- BaGa₂LaZn₂ in P-3m1: DFT-r2SCAN electron-phonon resistivity at 300 K 48.4 μΩ-cm
- LiSScTe in Cc: DFT-PBEsol static ε_r 8.8